matlockite-type barium fluorochloride / r2SCAN / density: 4.53 g/cm³ / energy above competing phases: -54 meV/atom / cohesive energy: 5.02 eV/atom; vs measured: density 4.51 g/cm³ (tetragonal, 291 K)
ReRu3Si2 [P4/mmm] / r2SCAN / density: 11.72 g/cm³ / cohesive energy: 6.40 eV/atom / states at Fermi level: 0.352 per eV per atom